Simulation summary

| formula | symmetry | theory | remark | result |
|---|---|---|---|---|
| TiW(100) [bcc (100)]/Ta2Si(211) interface | - | r²SCAN+rVV10 | - | work per unit area to separate the interface into two free surfaces 4.20 J/m^2; closest atomic contact across the interface 2.41 Å; ΔΦ (TiW relative to Ta2Si) -0.564 eV |
| RbNdSe2(10-14)/rhombohedral Al2O3(11-23) interface | - | r²SCAN+rVV10 | - | work per unit area to separate the interface into two free surfaces 1.39 J/m^2; closest atomic contact across the interface 2.36 Å; interfacial dipole -0.382 eV |
| NaCl(100) on a WS2(0001) substrate | - | r²SCAN+rVV10 with HSE06 band edges | - | valence band step from WS2 to NaCl -2.19 eV; conduction band step from WS2 to NaCl 2.99 eV |
| I4/mcm W5Si3(101) on I-42d CuBS2(101) | - | r²SCAN+rVV10 with HSE06 band edges | this method failed a lab check: a barrier's change between two metals on one substrate | n-type Schottky barrier height 1.70 eV; p-type Schottky barrier height 1.04 eV |
| Ba2HfS4(001)/BaNiF6(10-10) interface | - | r²SCAN+rVV10 | - | work per unit area to separate the interface into two free surfaces 0.769 J/m^2; closest atomic contact across the interface 2.48 Å; interfacial dipole -2.75 eV |
| tetragonal Hf4AgZn | P4/mmm | r2SCAN | - | crystallographic density D_x 12.28 g/cc; formation energy with respect to competing phases -1 meV per atom; cohesive energy 5.12 eV atom⁻¹; DOS(E_F) 0.51 per eV per atom |
| Pt(110)/Sb2S3(100) interface | - | r²SCAN+rVV10 | this method failed a lab check: work of separation | work per unit area to separate the interface into two free surfaces 1.78 J/m^2 |
| BaTe(100) on a CdTe(110) substrate | - | r²SCAN+rVV10 with HSE06 band edges | - | valence band step from CdTe to BaTe -0.233 eV; conduction band step from CdTe to BaTe 0.520 eV |